K3MoF6 (Fm-3m): calculated and measured properties

Density: calculated: r2SCAN 2.98 g/cm³; r²SCAN+U 2.96 g/cm³; PBE 2.85 g/cm³; PBEsol 3.007 g/cm³ | lab: 3.23 g/cm³ ((NH4)3FeF6 type)
Lattice constant a: calculated: r2SCAN 8.999 Å; PBEsol 8.974 Å | lab: 8.784 Å ((NH4)3FeF6 type, single crystal, X-ray diffraction)